Task: estimate the LAK on r²SCAN geometries result for an O atom (bonded to 4 In; 3.71 Å from the defect) at an O vacancy holding two H (charge +2; as one H on metal and a hydroxyl; the missing O was bonded to 2 In and 2 Zn; nearest metals Zn at 2.2 Å, In at 2.2 Å, Zn at 2.3 Å, In at 2.6 Å and In at 2.9 Å) in amorphous In-Zn oxide (In:Zn = 2:1) (remark: such values missed their lab check; a learned potential made the glass; includes a lasting rearrangement of the glass).
Answer: C_Q(¹⁷O) 2.04 MHz